First-principles data

* Ca2NiPd3As4 (P-4m2): r²SCAN Im ε_inter at ħω = 3 eV 7.2, Im ε_inter at ħω = 5 eV 7.3